| formula | case | theory | remark | energy relative to the bulk rutile (P42/mnm) phase without strain [meV per cation] | energy of the equally strained crystal that it was cut from relative to the bulk rutile (P42/mnm) phase without strain [meV per cation] |
|---|---|---|---|---|---|
| free-standing (110)-cut membrane of rutile-structured TiO2 (P42/mnm) comprising 4 cationic layers | at -2% biaxial strain, bare | r2SCAN+rVV10 | not checked against measurements; these methods wrongly put other TiO2 phases below rutile | 268.2 | 51.3 |